PBEsol on r2SCAN geometries run on Ru (space group P6₃/mmc, hexagonal), Y_Ru center (remark: not checked against measurements) finished: solution energy of Y relative to bulk Y = 1.40 eV
HSE06 on r2SCAN geometries run on non-crystalline In-Ga oxide of metal composition In:Ga = 1:2, O atom (bonded to 1 In and 2 Ga; 2.14 Å from the defect) at interstitial H (charge +1; as a hydroxyl; nearest metals Ga at 2.4 Å, Ga at 2.4 Å, Ga at 3.0 Å, Ga at 3.1 Å and In at 3.4 Å) (remark: such values missed their lab check; a learned potential made the glass) finished: C_Q (e²qQ/h) of ¹⁷O = 3.13 MHz
PBEsol ΔSCF on r2SCAN geometries run on amorphous Al2O3 between Mo(110) electrodes with 6.2 more O per nm², O atom (bonded to 3 Al at 1.74 to 1.93 Å; 2.8 Å from the defect's centre; 3.1 Å into the amorphous Al2O3 from the electrode's outer plane) at H on O's site (1.0 Å outside the electrode's outer plane) in a stack (remark: atoms' shifts narrowly missed their lab check; one small model of the interface; the stack has a lower, rebuilt form; the oxide's binding energies are probably too high) finished: O 1s BE (vs. EF, calibrated to one measured line) = 531.43 eV
binary-encounter-Bethe (BEB) theory on G0W0 levels//ωB97X-D3(BJ) run on gaseous SiCl(NH2)2, name: diamidochlorosilicon (remark: not checked against measurements) finished: total electron-impact ionization cross section Q_ion(10 eV) = 0.252 Å², total electron-impact ionization cross section Q_ion(12 eV) = 0.790 Å², total electron-impact ionization cross section Q_ion(15 eV) = 2.35 Å², total electron-impact ionization cross section Q_ion(20 eV) = 5.10 Å², total electron-impact ionization cross section Q_ion(30 eV) = 8.91 Å², total electron-impact ionization cross section Q_ion(50 eV) = 11.9 Å²
r2SCAN-D4/SMD//B3LYP-D4 run on Si-O bond breaking by H2O in the water-solvated Si(OSiH₃)₂(OH)-OH cluster model of SiO₂, +3 explicit H2O, pure H2O, associative (remark: this method missed its lab check; in ωB97M-V/SMD it lies below a neighboring minimum, so is no barrier from that side) finished: Gibbs free energy of TS2 (2 H transfers) relative to the separated reactants at 25 °C = 71.0 kJ mol⁻¹, ΔG‡ for H transfer via TS3 measured from the separated reactants at 25 °C = 65.1 kJ mol⁻¹, G(TS4) − G(separated reactants) for Si-O cleavage at 25 °C = 49.0 kJ mol⁻¹
HSE06 on r2SCAN geometries run on Si₃Ge (P-4m2) doped with beryllium to 7.5×10²⁰ cm⁻³ (6.25% of the germanium sites), chemically ordered alloy, periodic neutral impurities, r2SCAN lattice of the undoped host, spin-orbit coupling neglected (remark: this method missed its lab check) finished: calculated shift in bandgap energy from the undoped to the doped crystal (host-like band edges) = -0.125 eV
LAK on r2SCAN geometries run on non-crystalline In-Ga oxide of metal composition In:Ga = 1:5, O atom (bonded to 1 In and 2 Ga; 3.63 Å from the defect) (the lower in coupling of 2 such) at an O vacancy (charge 0; the missing O was bonded to 3 Ga; nearest metals Ga at 1.4 Å, Ga at 1.6 Å, Ga at 2.8 Å, Ga at 3.2 Å and Ga at 3.4 Å) (remark: such values missed their lab check; a learned potential made the glass) finished: C_Q (e²qQ/h) of ¹⁷O = -3.44 MHz
LAK on r2SCAN geometries run on amorphous In-Ga-Zn oxide (In:Ga:Zn = 1:3:6), Zn atom (bonded to 4 O; 2.33 Å from the defect) at interstitial H (charge +1; as a hydroxyl; nearest metals Zn at 2.3 Å, Zn at 2.4 Å, Ga at 2.5 Å, Zn at 2.6 Å and Ga at 2.7 Å) (remark: such values missed their lab check; a learned potential made the glass) finished: C_Q(⁶⁷Zn) = 17.0 MHz